Calculated properties

Task: estimate the r2SCAN meta-GGA result for the (110) surface of BaIrO2 (Cmcm).
Answer: electron work function 1.96 eV

Q: What does HSE06 hybrid DFT give for PbTi2O6 (Pbcn)?
A: The computed VBM–CBM gap is 3.43 eV.

Task: estimate the DFT (PBEsol) result for MgO₅Zr₂ (Cmcm).
Answer: compression modulus 150 GPa

Task: estimate the r2SCAN meta-GGA result for fluorite-type CoSi₂ (Fm3̄m) (anion: Si).
Answer: ΔE_rxn for hydrolytic decomposition yielding SiH₄ -1.49 eV per H₂O

Task: estimate the r2SCAN+rVV10 result for Al₃₁Bi₁₆P₁₆W (C2) (remark: the magnetic order is undecided).
Answer: total magnetic moment per atom 0.02 μ_B/atom

Q: What does HSE06 hybrid DFT give for Ba₂GaSe₅Tm (Cmc2₁) (remark: 4f levels left out)?
A: The computed VBM–CBM gap is 1.95 eV.

Task: estimate the r2SCAN meta-GGA result for AlHf₄N₂ (Cmcm).
Answer: weighted surface energy of the Wulff shape 1.95 J m-2, area fraction of the dominant facet family in the Wulff shape 39.2 %, Wulff shape flatness 1, particle elongation (Gibbs–Wulff construction) 1.07, sphericity Ψ of the equilibrium particle shape 0.92 and 5 nm particle formation energy -0.989 eV atom⁻¹

Task: estimate the r2SCAN meta-GGA result for La₄SSb₃ (P2/c).
Answer: shear modulus G 35 GPa and E 87 GPa

Q: What does r2SCAN+rVV10 give for a neutral missing In atom in Ba₃Bi₄In₄ (C2/m) (at the In-rich extreme)?
A: The formation energy is 1.79 eV.

Task: estimate the r2SCAN meta-GGA result for Sc15OsMo8O48 (Fmm2) (remark: the magnetic order is undecided).
Answer: maximum local magnetic moment 0.54 μB, spontaneous magnetization 0.01 T and energy of the lowest non-ferromagnetic order relative to the ferromagnetic state 0.0 meV per magnetic atom

Task: estimate the r2SCAN meta-GGA result for HoTl (Pm-3m).
Answer: shear modulus G 19 GPa and E 53 GPa

Task: estimate the r2SCAN meta-GGA result for AgSe₂ (Pa3̄).
Answer: total magnetic moment per atom 0.00 μ_B/atom

Q: What does the study of a defect (r2SCAN+rVV10, against HSE06's band edges) give for interstitial Mg in Al2BiP (I-42d)?
A: The defect formation enthalpy at mid-gap EF under the growth conditions most favourable to the defect is 1.64 eV and the ΔEf of the interstitial (EF at mid-gap, μ of the pure element) is 1.12 eV.

Task: estimate the r2SCANh result for Bi₂NiO₆ (P4₂/mnm) (remark: the magnetic order is undecided).
Answer: total magnetic moment per atom 0.00 μ_B/atom

Q: What does DFT (PBEsol) give for Bi₂Ga₄O₉ (Pbam)?
A: The weighted surface energy of the Wulff shape is 0.822 J m-2, the area fraction of the dominant facet family in the Wulff shape is 29 %, the Wulff shape flatness is 1.07, the particle elongation (Gibbs–Wulff construction) is 1.15, the sphericity Ψ of the equilibrium particle shape is 0.89 and the 5 nm particle formation energy is -1.626 eV atom⁻¹.

Q: What does r2SCAN+rVV10 give for Hf2SiAsTe2 (P-4m2)?
A: The shear modulus G is 37 GPa and the E is 89 GPa.

Task: estimate the the study of doping limits (r2SCAN, against HSE06's band edges) result for CuIn5Se4S4 (F-43m).
Answer: n-type doping limit (E_CBM − EF) -0.35 eV

Q: What does r2SCAN+rVV10 give for perovskite-type BGdRh₃?
A: The mass per unit volume is 10.85 g/cm³, the energy above the convex hull of competing phases is -47 meV atom⁻¹, the crystal binding energy relative to isolated atoms is 6.40 eV atom⁻¹ and the N(EF) is 0.47 per eV per atom.

Q: What does r2SCAN meta-GGA give for Heusler Fe₂GaTi?
A: The enthalpy of formation is -0.19 eV atom⁻¹.

Task: estimate the r2SCAN+rVV10 result for Ge₁₅In₁₆OsTe₄₈ (P31m).
Answer: average volume per atom 31.8 Å3/atom

Q: What does r2SCAN meta-GGA give for IrNi₃ (Pnma)?
A: The particle elongation (Gibbs–Wulff construction) is 1.01, the Wulff shape flatness is 1, the area fraction of the dominant facet family in the Wulff shape is 22 %, the weighted surface energy of the Wulff shape is 2.40 J m-2, the 5 nm particle formation energy is 0.226 eV atom⁻¹ and the sphericity Ψ of the equilibrium particle shape is 0.95.

Task: estimate the r2SCAN meta-GGA result for Co₅Ge₂Mn (I4/mmm).
Answer: total magnetic moment per atom 1.32 μ_B/atom

Q: What does r2SCAN meta-GGA give for CaO₆V₂ (Pnma)?
A: The total magnetic moment per atom is 0.00 μ_B/atom.

Q: What does r2SCAN meta-GGA give for Br₁₆Ge₅Mn₃ (C2/m)?
A: The average volume per atom is 29.9 Å3/atom.

Q: What does r2SCAN meta-GGA give for GeNTi₂ (P6₃/mmc)?
A: The E_surf for the lowest-energy termination of the most easily formed face in the N-rich limit is 1.47 J m-2 and the N-rich-limit work function ϕ of the energetically favoured termination of the easiest-to-form face is 3.57 eV.

Task: estimate the r2SCAN+rVV10 result for the (101) surface of BiInS2 (P21/m).
Answer: surface energy 0.57 J m-2

Task: estimate the r2SCAN meta-GGA result for CoHPrSb (P4/nmm).
Answer: mass per unit volume 7.66 g/cm³, energy above the convex hull of competing phases 118 meV atom⁻¹ and N(EF) 0.34 per eV per atom

Task: estimate the HSE06 hybrid DFT result for K₂Pd₃S₄ (Fddd).
Answer: computed Eg (direct) 2.26 eV and computed band gap including spin-orbit coupling 2.18 eV

Q: What does r2SCAN+rVV10 give for FeSbTe (P21/c)?
A: The enthalpy of formation is 0.00 eV atom⁻¹.

Q: What does r2SCAN+rVV10 give for BiHgSb (P3m1)?
A: The average volume per atom is 30.3 Å3/atom.

Task: estimate the r2SCAN meta-GGA result for the (001) surface of UTi3Tc4 (Pmmm).
Answer: surface energy 2.23 J m-2

Q: What does r2SCAN meta-GGA give for In₂SSe₂ (R3m)?
A: The total magnetic moment per atom is 0.00 μ_B/atom.